{"formula": "ordered HfSi0.5Ge0.5O4", "sg": "I-4m2, #119", "xc": "r²SCAN", "volume [Å³ per atom]": 11.2}